First-principles data

r2SCAN predicts that L12 Cu3Zn has a second-highest principal plasma energy divided by the highest of 1, a solar absorptance αs (flat surface) of 17 %, a visible light transmittance of a film 10 nm thick of 48 %, a plasmonic FOM (−Re ε/Im ε) at 633 nm of 3.43, a reflectivity at 633 nm of 87 % and a ΔR between polarizations at 633 nm of 0 points.
r2SCAN predicts that lanthanum tin selenide (LaSnSe) (P4/nmm, tetragonal) has a second-highest principal plasma energy divided by the highest of 1, a solar absorptance αs (flat surface) of 51 %, a visible light transmittance of a film 10 nm thick of 52 %, a plasmonic FOM (−Re ε/Im ε) at 633 nm of 0.00, a reflectivity at 633 nm of 41 % and a ΔR between polarizations at 633 nm of 6 points.